crystal & space group & method & remark & result \\
\hline
GaGeTe & R-3m & r²SCAN+rVV10 & - & largest principal effective mass of holes 0.75 mₑ; VB1–VB2 splitting at the VBM 0.77 eV; closest approach in energy of the next band to the lowest conduction band in the vicinity of the CBM 0.59 eV; minimum splitting between the top two valence bands near the VBM 0.67 eV; splitting between the spin-up and spin-down conduction band minima 0.00 eV; energy separation between the VBM and the opposite-spin valence band edge 0.00 eV \\
Cd1 Ge2 O6 Zn1 & R3 & r²SCAN & - & largest principal effective mass of holes 5.91 mₑ; VB1–VB2 splitting at the VBM 0.32 eV; closest approach in energy of the next band to the lowest conduction band in the vicinity of the CBM 3.79 eV; minimum splitting between the top two valence bands near the VBM 0.04 eV \\
cotunnite-type PbBr$_2$ & Pnma & r²SCAN+rVV10 & - & largest principal effective mass of holes 1.26 mₑ; VB1–VB2 splitting at the VBM 0.00 eV; closest approach in energy of the next band to the lowest conduction band in the vicinity of the CBM 0.28 eV; minimum splitting between the top two valence bands near the VBM 0.00 eV; larger of the average electron and hole effective masses 1.01 mₑ; ratio of the larger to the smaller of the average electron and hole effective masses 1.54 \\
InGa2AsP2 & Imm2 & r²SCAN+rVV10 & - & largest principal effective mass of holes 3.03 mₑ; VB1–VB2 splitting at the VBM 0.14 eV; closest approach in energy of the next band to the lowest conduction band in the vicinity of the CBM 0.36 eV; minimum splitting between the top two valence bands near the VBM 0.08 eV; splitting between the spin-up and spin-down conduction band minima 0.00 eV; energy separation between the VBM and the opposite-spin valence band edge 0.00 eV \\
NaCrSe2 & R-3m & r²SCAN+rVV10 & - & largest principal effective mass of holes 6.32 mₑ; VB1–VB2 splitting at the VBM 0.00 eV; closest approach in energy of the next band to the lowest conduction band in the vicinity of the CBM 0.83 eV; minimum splitting between the top two valence bands near the VBM 0.00 eV \\
ThNCl & P4/nmm & r²SCAN+rVV10 & or more & largest principal effective mass of holes 50 mₑ \\
K1 Li2 S4 Sb1 & I$\bar{4}$2m & r²SCAN & - & largest principal effective mass of holes 2.78 mₑ; VB1–VB2 splitting at the VBM 0.05 eV; minimum vertical separation between the two lowest conduction bands near the CBM 1.66 eV; minimum splitting between the top two valence bands near the VBM 0.03 eV; splitting between the spin-up and spin-down conduction band minima 0.00 eV; energy separation between the VBM and the opposite-spin valence band edge 0.00 eV \\
Ca1 Rb1 Sb1 & P4/nmm & r²SCAN & - & largest principal effective mass of holes 31.43 mₑ; VB1–VB2 splitting at the VBM 0.24 eV; closest approach in energy of the next band to the lowest conduction band in the vicinity of the CBM 0.00 eV; minimum splitting between the top two valence bands near the VBM 0.02 eV; larger of the average electron and hole effective masses 3.14 mₑ \\